- C$_{12}$H$_{14}$BiBr$_{5}$N$_{2}$ in P2$_{1}$/c: r2SCAN+rVV10 shifted to the HSE06 gap principal index of refraction at λ = 589 nm with vibration direction 24° from c 1.96, index of refraction for b-polarized light (589 nm) 2.22, index of refraction at 12° to the a-axis for a wavelength of 589 nm 2.34